* amorphous In-Zn-O with In:Zn = 1:5, In atom (bonded to 5 O at 2.02 to 2.25 Å), melt-quench model no. 3, without defects: r2SCAN meta-GGA (remark: such values missed their lab check, which had only other elements; a learned potential made the glass) quadrupole coupling C_Q of ¹¹⁵In -183 MHz, field-gradient asymmetry η 0.35
* non-crystalline In–Ga–Zn oxide with [In]:[Ga]:[Zn] = 2:1:1, In atom (bonded to 6 O; 3.72 Å from the defect) at interstitial H (charge -1; as H on metal; nearest metals In at 1.8 Å, In at 2.7 Å, Zn at 2.8 Å, Zn at 2.9 Å and Zn at 3.5 Å): LAK on r2SCAN geometries (remark: such values missed their lab check, which had only other elements; a learned potential made the glass; usually not the lowest form at this charge) quadrupole coupling C_Q of ¹¹⁵In 109 MHz